DFT results

r2SCAN meta-GGA predicts that CsInP2O7 in P21/c (at 300 K) has an ω at 90% κph accumulation (100 nm grains) of 334 1/cm.
r2SCAN meta-GGA gives anhydrite (CaSO4) in Cmcm (at 300 K) an ω at 50% κph accumulation (100 nm grains) of 101 1/cm and an ω at 90% κph accumulation (100 nm grains) of 199 1/cm.
r2SCAN meta-GGA gives triclinic Dy2Zn(SO4)2(TeO3)2 in No. 2 (at 300 K) an ω at 90% κph accumulation (100 nm grains) of 198 1/cm.
r2SCAN meta-GGA gives beta-Li2SO4 in No. 14 (at 300 K) an ω at 50% κph accumulation (100 nm grains) of 72 1/cm and an ω at 90% κph accumulation (100 nm grains) of 167 1/cm.
r2SCAN meta-GGA predicts that teepleite (Na2[B(OH)4]Cl) (at 300 K) has an ω at 90% κph accumulation (100 nm grains) of 223 1/cm.
r2SCAN+U predicts that cubic Ca3Mo2Si3O12 in No. 230 (at 300 K) has an ω at 50% κph accumulation (100 nm grains) of 96 1/cm and an ω at 90% κph accumulation (100 nm grains) of 239 1/cm.
r2SCAN meta-GGA gives cubic Sr4Mg6F19 in No. 197 (at 300 K) an ω at 50% κph accumulation (100 nm grains) of 49 1/cm and an ω at 90% κph accumulation (100 nm grains) of 356 1/cm.
r2SCAN meta-GGA gives NASICON-type TlZr2(PO4)3 (at 300 K) an ω at 50% κph accumulation (100 nm grains) of 122 1/cm.
r2SCAN meta-GGA predicts that rhombohedral Rh2(SO4)3 in No. 148 (at 600 K) has an ω at 90% κph accumulation (100 nm grains) of 211 1/cm.
r2SCAN meta-GGA predicts that tetragonal Na5Eu4Si4O16F in No. 82 (at 300 K) has an ω at 50% κph accumulation (100 nm grains) of 52 1/cm.
r2SCAN meta-GGA predicts that trigonal SrB12H12 in No. 159 (at 300 K) has an ω at 50% κph accumulation (100 nm grains) of 52 1/cm and an ω at 90% κph accumulation (100 nm grains) of 90 1/cm.
r2SCAN meta-GGA predicts that monoclinic CuMgP4O12 in No. 15 (at 300 K) has an ω at 90% κph accumulation (100 nm grains) of 272 1/cm.
r2SCAN meta-GGA predicts that cubic Zn4B6O12Te in No. 217 (at 300 K) has an ω at 50% κph accumulation (100 nm grains) of 128 1/cm and an ω at 90% κph accumulation (100 nm grains) of 606 1/cm.
r2SCAN meta-GGA gives orthorhombic YP3O9 in No. 20 (at 300 K) an ω at 50% κph accumulation (100 nm grains) of 74 1/cm and an ω at 90% κph accumulation (100 nm grains) of 331 1/cm.
r2SCAN meta-GGA predicts that trigonal Na2PdC2 in No. 164 (at 300 K) has an ω at 90% κph accumulation (100 nm grains) of 406 1/cm.